Computed values

rubidium scandium telluride (RbScTe2) (R-3m) by HSE06 hybrid DFT -> formation energy from the elements -1.45 eV/atom
TiAl (titanium aluminide) (P3m1), Ta-for-Ti substitution (site 1 of 5), sublattice concentration 1/20 by DFT (PBEsol) -> DOS within ~0.4 eV of EF 0.873 states/eV per atom
Sr-Ru-Ga compound SrRuGa (P4/nmm), (101) facet, 3.8 Å slab by DFT (PBEsol) -> work function Φ 3.03 eV
Ca5MnP4 (Cm), (010) surface, 8.1 Å film by DFT (PBEsol) (remark: not the ground state) -> work function Φ 3.14 eV